{"compound": "trigonal Ti2Fe4Al3", "space_group": "P-3m1, trigonal", "method": "DFT-r2SCAN", "net magnetization [Bohr magnetons per atom]": 0.11}
{"compound": "orthorhombic NbW5Mo6", "space_group": "Immm, orthorhombic", "method": "DFT-r2SCAN", "plasma frequency [eV]": 6.25, "Fermi velocity v_F (rms) [×10⁵ m/s]": 7.32, "electrical resistivity times electron MFP [×10⁻¹⁶ Ω m²]": 9.92, "lowest Drude plasma frequency [eV]": 6.10, "maximum plasma energy ħω_p [eV]": 6.36, "product of bulk resistivity and mean free path (ρ_0λ) along the optimal axis [×10⁻¹⁶ Ω m²]": 9.57}
{"compound": "monoclinic Y2Cu2Ga3", "space_group": "C2/m, monoclinic", "method": "DFT-r2SCAN", "interband ε_2 at 0.5 eV": 60, "interband ε_2 at 0.75 eV": 47, "interband ε_2 at 1 eV": 40, "interband ε_2 at 1.25 eV": 32, "interband ε_2 at 1.5 eV": 24, "interband ε_2 at 2 eV": 18}
{"compound": "triclinic Fr4Pd(PO4)2", "space_group": "P-1, triclinic", "method": "DFT-r2SCAN", "E above hull [meV/atom]": 0.0, "ρ [g/cc]": 5.87, "energy of formation including the spin-orbit interaction [eV per atom]": -2.134}